Computed values

According to hybrid DFT (HSE06), a defect pair of a Hf-on-Al substitution and a vacancy on the Al sublattice (Hf_Al–V_Al) in w-AlN (q = +1, S = 3/2, approximate Cs symmetry) (remark: the ground state is unsure) has a net spin on all the Al atoms of 0.03 electrons, a net spin on all the Hf atoms of -0.01 electrons and a net spin on all the N atoms of 2.98 electrons.